| Formula | Functional | Remark | Result |
|---|---|---|---|
| a single N adatom on bare CoSi2(111), ending in a Si-Co-Si trilayer | r2SCAN+rVV10 | - | shortest distance to an Si atom at the most stable adsorption site 1.70 Å; height above the topmost atom of the clean surface at the most stable adsorption site -0.15 Å; Bader charge at the most stable site -1.96 e; adatom local spin magnetic moment, magnitude, by Hirshfeld analysis at the energetically most favorable site 0.00 Bohr magnetons |
| single platinum adatom on the chlorine-terminated (111) surface of silicon (one chlorine atom per top-layer atom) | r2SCAN+rVV10 | the saddle lies beneath the surface | shortest distance to an Si atom at the transition state of the lowest-barrier hop 2.35 Å; adatom z coordinate at the saddle point of the easiest hop, with the clean surface's topmost atom at z = 0 -3.26 Å; absolute value of the Hirshfeld-projected spin moment on the adatom, easiest-hop TS 0.00 Bohr magnetons |